{"formula": "indium zinc oxide (amorphous, 2 In per 1 Zn)", "case": "Zn atom (bonded to 4 O at 1.89 to 2.04 Å), defect-free, quenched sample 5", "xc": "r2SCAN", "remark": "such values missed their lab check; a learned potential made the glass", "⁶⁷Zn quadrupolar coupling constant C_Q [MHz]": 43.8, "asymmetry parameter of the nuclear quadrupole interaction": 0.53}
{"formula": "the gas-phase ion-pair formation e⁻ + HfCp(NH2)2 → HfCp(NH2)⁺ + NH2⁻ + e⁻", "xc": "CCSD(T)//ωB97X-D3(BJ)", "remark": "not checked against measurements", "thermodynamic threshold (T = 0 K) [eV]": 9.68}
{"formula": "gaseous Fe(C4H6)(CO)3", "case": "name: (butadiene)tricarbonyliron", "xc": "binary-encounter-Bethe (BEB) theory on G0W0 levels//ωB97X-D3(BJ)", "remark": "not checked against measurements", "total EI cross section (10 eV) [Å²]": 0.463, "total EI cross section (12 eV) [Å²]": 1.25, "total EI cross section (15 eV) [Å²]": 2.80, "total EI cross section (20 eV) [Å²]": 7.01, "total EI cross section (30 eV) [Å²]": 14.1, "total EI cross section (50 eV) [Å²]": 20.7}
{"formula": "a Si dangling bond (backed by two Si and one Ge) with added SH near the interface of HfO2/SiO2 on Si0.75Ge0.25(001) strained to Si", "case": "0.5 Å into the Si0.75Ge0.25 from interface 1, the upper (001) face of Si0.75Ge0.25 against SiO2", "xc": "HISS", "remark": "one site in one model; the site was built around H, so may be tight; a lower structure may be missing; its depth differs with its charge; not checked against measurements", "passivation reaction energy (negative if exothermic) exchanging atoms with orthorhombic S8 and H2 molecules (Fermi level at mid-gap of Si0.75Ge0.25) [eV]": -2.00, "passivation reaction energy (negative if exothermic) from H2S, releasing 1/2 H2, Fermi level at mid-gap of Si0.75Ge0.25 [eV]": -1.50}
{"formula": "hydrolysis of the Ge–O bond of Ge(OH)3-OSiH3 (a cluster model of SiGe oxide) in aqueous solution", "case": "1 further explicit water, in pure water, associative path", "xc": "LC-ωPBE-D3(BJ)/SMD//B3LYP-D4", "remark": "this method missed its lab check; in ωB97M-V/SMD it lies below a neighboring minimum, so is no barrier from that side", "relative Gibbs energy of TS1 (Ge-O formation, 25 °C, separated reactants taken as zero) [kJ mol⁻¹]": 36.4}
{"formula": "reaction Ni(EtCp)2* → Ni(cyclo[C(CHCH3)CHCHCHCH])(EtCp)* + H* on Ni/Si-terminated NiSi(111) precovered with 1.3 (EtCp) per nm²", "case": "1.54 nm² cell", "xc": "optB88-vdW//rev-vdW-DF2", "remark": "this method puts whole depositions too far uphill", "reaction energy for separately adsorbed reactants and products [eV]": -1.09}
{"formula": "lattice diffusion of S in fcc Ir", "xc": "PBEsol", "remark": "the same calculation in r2SCAN missed its lab check", "activation enthalpy of diffusion, including any defect formation enthalpy [eV]": 3.02}
{"formula": "La2O3(0001) (hexagonal), starting from the bare surface, with 1.7 O per square nanometre exchanged for 2 Cl apiece", "case": "reaction O(surface) + Cl2(g) → 2 Cl(surface) + 1/2 O2(g), 1.20 nm² cell", "xc": "rev-vdW-DF2//r²SCAN+rVV10", "remark": "not checked against measurements", "mean differential reaction energy over the range from zero to this coverage [eV]": -1.66}
{"formula": "gaseous SF6", "case": "name: sulfur hexafluoride", "xc": "G0W0@ωB97X-D3(BJ)//ωB97X-D3(BJ)", "remark": "not checked against measurements", "electron binding energy of occupied level 5, numbered downward from the highest with degenerate levels taken together [eV]": 22.5, "electron binding energy of occupied level 6, numbered downward from the highest with degenerate levels taken together [eV]": 26.7, "electron binding energy of occupied level 7, numbered downward from the highest with degenerate levels taken together [eV]": 38.8, "electron binding energy of occupied level 8, numbered downward from the highest with degenerate levels taken together [eV]": 40.0}
{"formula": "gas-phase ion-pair formation e⁻ + SnH3(NMe2) → SnH3⁻ + NMe2⁺ (rearranged) + e⁻", "xc": "B2GP-PLYP-D3(BJ)//ωB97X-D3(BJ)", "remark": "not checked against measurements", "thermodynamic threshold (T = 0 K) [eV]": 6.50}
{"formula": "amorphous Ga-Zn oxide (Ga:Zn = 2:1)", "case": "O atom (neighbours Ga at 1.87 Å (which has 4 O), Ga at 1.93 Å (5 O), Zn at 1.94 Å (4 O); 2.36 Å from the defect) at interstitial H (charge -1; as H on metal; nearest metals Ga at 1.5 Å, Zn at 2.2 Å, Ga at 2.7 Å, Ga at 3.2 Å and Zn at 3.7 Å)", "xc": "LAK on r²SCAN geometries", "remark": "such values missed their lab check; a learned potential made the glass; usually not the lowest form at this charge", "¹⁷O QCC (C_Q) [MHz]": 3.17, "asymmetry parameter of the nuclear quadrupole interaction": 0.37}
{"formula": "hexagonal NbB2", "sg": "P6/mmm, hexagonal", "case": "iridium diffusing by the vacancy mechanism, on Nb's site, paired with a vacancy of Nb", "xc": "PBEsol on r²SCAN geometries", "remark": "not checked against measurements", "vacancy–solute binding energy, positive for attraction [eV]": 0.20}